Computed values

Formula & Symmetry & Theory & Result \\
\hline
Yb$_{2}$ZnS$_{2}$O$_{14}$Te$_{2}$ & #2 & DFT (r2SCAN) & mean net atomic charge of Yb from Bader analysis 2.28 e; mean net atomic charge of Zn from Bader analysis 1.42 e; mean net atomic charge of Te from Bader analysis 2.41 e; mean net atomic charge of S from Bader analysis 4.11 e; mean net atomic charge of O from Bader analysis -1.36 e \\
GdEuSe$_{2}$ & #166 & r2SCAN+rVV10 & mean net atomic charge of Eu from Bader analysis 1.35 e; mean net atomic charge of Gd from Bader analysis 1.65 e; mean net atomic charge of Se from Bader analysis -1.50 e \\
PbLiRbF$_{6}$ & #163 & DFT (r2SCAN) & mean net atomic charge of Rb from Bader analysis 0.94 e; mean net atomic charge of Li from Bader analysis 0.92 e; mean net atomic charge of Pb from Bader analysis 2.48 e; mean net atomic charge of F from Bader analysis -0.72 e \\
AuCu$_{6}$Pd$_{5}$ & #65 & DFT (r2SCAN) & mean net atomic charge of Pd from Bader analysis -0.25 e; mean net atomic charge of Cu from Bader analysis 0.27 e; mean net atomic charge of Au from Bader analysis -0.38 e \\
Tl4BiCl7 & C2/m & r2SCAN+rVV10 & mean net atomic charge of Tl from Bader analysis 0.74 e; mean net atomic charge of Bi from Bader analysis 1.75 e; mean net atomic charge of Cl from Bader analysis -0.67 e \\
ZrCe$_{2}$Na$_{3}$Se$_{6}$ & #12 & r2SCAN+rVV10 & mean net atomic charge of Na from Bader analysis 0.86 e; mean net atomic charge of Ce from Bader analysis 1.76 e; mean net atomic charge of Zr from Bader analysis 1.86 e; mean net atomic charge of Se from Bader analysis -1.33 e \\
Ni6IrZn2 & C2/m & DFT (r2SCAN) & mean net atomic charge of Ni from Bader analysis -0.02 e; mean net atomic charge of Ir from Bader analysis -0.42 e; mean net atomic charge of Zn from Bader analysis 0.28 e \\
Sn$_{2}$Pt$_{6}$B & #12 & DFT (r2SCAN) & mean net atomic charge of Pt from Bader analysis -0.47 e; mean net atomic charge of Sn from Bader analysis 1.14 e; mean net atomic charge of B from Bader analysis 0.53 e \\
C$_{4}$H$_{14}$N$_{2}$O$_{6}$S$_{2}$Zn & #15 & r2SCAN+rVV10 & mean net atomic charge of N from Bader analysis -1.19 e; mean net atomic charge of H from Bader analysis 0.24 e; mean net atomic charge of Zn from Bader analysis 1.38 e; mean net atomic charge of C from Bader analysis 0.17 e; mean net atomic charge of O from Bader analysis -1.37 e; mean net atomic charge of S from Bader analysis 2.60 e \\
SnRu$_{2}$La$_{4}$ & #9 & DFT (r2SCAN) & mean net atomic charge of La from Bader analysis 1.11 e; mean net atomic charge of Ru from Bader analysis -1.60 e; mean net atomic charge of Sn from Bader analysis -1.25 e \\
In2SnMoO8 & Cmmm & DFT (r2SCAN) & mean net atomic charge of In from Bader analysis 2.04 e; mean net atomic charge of Sn from Bader analysis 2.59 e; mean net atomic charge of Mo from Bader analysis 2.93 e; mean net atomic charge of O from Bader analysis -1.20 e \\
Sr2AgZn4Sn3 & P-4m2 & DFT (r2SCAN) & mean net atomic charge of Sr from Bader analysis 1.39 e; mean net atomic charge of Ag from Bader analysis -0.49 e; mean net atomic charge of Zn from Bader analysis -0.11 e; mean net atomic charge of Sn from Bader analysis -0.62 e \\
Ga$_{3}$Cu$_{4}$ & #148 & DFT (r2SCAN) & mean net atomic charge of Cu from Bader analysis -0.13 e; mean net atomic charge of Ga from Bader analysis 0.18 e \\
FeMn$_{3}$Zr$_{2}$ & #40 & DFT (r2SCAN) & mean net atomic charge of Zr from Bader analysis 1.20 e; mean net atomic charge of Mn from Bader analysis -0.52 e; mean net atomic charge of Fe from Bader analysis -0.86 e \\
PuSr$_{2}$KO$_{6}$ & #14 & r2SCAN+U & mean net atomic charge of K from Bader analysis 0.84 e; mean net atomic charge of Sr from Bader analysis 1.64 e; mean net atomic charge of Pu from Bader analysis 2.72 e; mean net atomic charge of O from Bader analysis -1.14 e \\
MnSeO$_{4}$ & #63 & r2SCAN+U & mean net atomic charge of Mn from Bader analysis 1.63 e; mean net atomic charge of Se from Bader analysis 2.99 e; mean net atomic charge of O from Bader analysis -1.16 e \\